First-principles data

We ran PET-OMat-S (machine-learned potential) on Hg2GeSiAs4 (I-4) (under uniaxial strain of -2% in the [001] direction) and found that its volume is 25.7 Å³ per atom. We ran WC on SnSi3 (P-4m2) (at 1 gigapascals) and found that its volume is 22.9 Å³ per atom. We ran r2SCAN on Cd2HgSe3 (Cc) and found that its volume is 29.1 Å³ per atom. When AsSeCl (P3m1) is calculated with r²SCAN+D4, the volume is 24.1 Å³ per atom.